## InAl7P2As6 (Pm), Ga substituting for Al (site 6 of 7), 1 in 14
SevenNet-0 (machine-learned potential) results
substitution energy: 0.25 eV

## HgZnTe2 (Pmn21), (100) surface, 6.6 Å film
mBEEF results
remark: doubtful: it includes the strain energy of another functional's geometry
surface energy: 0.19 J/m2

## TiMoAl4, (001) surface slab, approximately 12 Å in thickness, {001}-oriented with respect to the parent tetragonal axes
DFT (PBEsol) results
calculated band gap: 0.00 eV

## AlNi3Te4Br4 (P1, no. 1)
rev-vdW-DF2 results
density: 6.018 g/cm³
mean distance to the nearest neighbour: 2.533 Å
lattice constant a: 6.751 Å
lattice constant b: 7.240 Å
lattice constant c: 7.278 Å
mean distance from Ni to its 6 nearest neighbours: 2.579 Å

## Co3PdNi6 (P21/m, no. 11)
MACE-MPA-0 (machine-learned potential) results
remark: without LO-TO splitting
highest zone-center phonon frequency: 261 cm-1

## Y4Ge2N (I4/mmm, no. 139), (001) slab, 7.5 Å thick layer
r2SCAN+rVV10 results
density of states within about 0.2 eV of the Fermi level: 0.720 states/eV per atom

## Ge2OF4 (Cc, no. 9), V_F^0 (site 4 of 4), cell size N_atoms = 28
r2SCAN+rVV10 results
remark: doubtful: the result may have an error that comes from the set-up or the analysis
largest spin moment on one atom: 0.065 μB

## AuAsS4 (P-1, no. 2), Bi_S (site 1 of 4), sublattice concentration 1/24
HSE06+D3(BJ) results
calculated widest gap near the Fermi level: 1.291 eV
calculated gap between filled and empty levels: 0.000 eV

## TiTaCo6 (Pmm2, no. 25)
optPBE-vdW results
net magnetic moment: 0.66 μB/atom

## SrAlVO5 (C2/c, no. 15), neutral antisite vanadium on the Sr sublattice, relative to the pure elements, supercell of 32 atoms
r2SCAN meta-GGA results
formation energy: 3.50 eV

## HfCoAs (Pnma, no. 62)
DFT (PBEsol) results
volume: 14.4 Å³/atom

## SnCd2HgSe4 (I-4, no. 82)
DFT (PBEsol) results
energy of mixing from SnHg3Se4 and SnCd3Se4 in the I-42m structure: 2.078 meV/atom
hole mass (harmonic mean over directions): 0.668 m_e